First-principles data

r2SCAN meta-GGA run on CaPdGa2Al (Imm2) finished: mean Bader charge (Ca) = 1.41 e, mean Bader charge (Pd) = -1.73 e, mean Bader charge (Ga) = -0.52 e, mean Bader charge (Al) = 1.35 e